Simulation summary

GaN (gallium nitride), Ca–Mn complex (Ca_Ga–Mn_Ga), charge 0, spin 3/2, about Cs symmetry, nucleus: Ga with 4 N at 1.89 to 2.03 Å, 3.3 Å from the atom with the most spin, mean of 2 alike by HSE06 (remark: the isotropic part lacks core polarization) → isotropic ⁶⁹Ga hyperfine coupling a 24.3 MHz, axial ⁶⁹Ga hyperfine coupling b (A∥ = a + 2b) 1.40 MHz